Computed values

Task: estimate the r2SCAN+SOC result for the (110) surface plane of orthorhombic SrLaAu<sub>3</sub> (space group Cmcm) (7.9 Å thick film).
Answer: workfunction 2.81 eV

Q: What does PET-OMat-S (machine-learned potential) give for a Cd substitutional on Li (Cd<sub>Li</sub>) in layered LiRhO<sub>2</sub> (substitution level 1/13)?
A: The ΔE<sub>sub</sub> is 3.40 eV.